crystal & symmetry & case & theory & remark & result \\
\hline
Pb1 Pt6 Sb1 & P4/mmm & uniaxial [110] strain of -1.5% & RPBE & - & energy relative to the unstrained structure 1.207 meV/atom; uniaxial stress (tension positive) -1.542 GPa \\
Al1 As1 B1 N1 & P3m1 & keeping the AlBNP lattice & r²SCAN+rVV10 & doubtful & mean density of states in a window of roughly ±0.2 eV centred on E$_F$ 0.216 states/eV per atom \\